Simulation summary

With r²SCAN, we obtain for In3Ga4SbAs6 (Cm, monoclinic) a shortest distance from Ga to its first shell of neighbours of 2.455 Å and a longest distance from Ga to its first shell of neighbours of 2.626 Å.
Calculations on S2As2O9 (P21/c) (at 1.5 GPa) with HSE06+D3(BJ) yield a calculated band gap of 6.0 eV.